* Ru(acac)2(CO)2 adsorbed on Ru(10-15) precovered with 10.6 B per nm², 1.69 nm² cell, acac: acetylacetonate: rev-vdW-DF2 (remark: the surface itself rearranges; the search may have missed a lower arrangement of the layer) shortest bond from adsorbate C to surface Ru 2.20 Å, shortest bond from adsorbate O to surface Ru 2.17 Å, longest C-C bond length within the adsorbate 1.51 Å, longest Ru-O bond length within the adsorbate 2.14 Å, longest C-O bond length within the adsorbate 1.39 Å, longest Ru-C bond length within the adsorbate 1.87 Å
* CH3NC adsorbed on Al/Ru-terminated RuAl(110): rev-vdW-DF2 shortest bond from adsorbate C to surface Ru 1.91 Å, shortest bond from adsorbate N to surface Ru 2.16 Å, longest C-N bond length within the adsorbate 1.44 Å, C-H bond length within the adsorbate 1.10 Å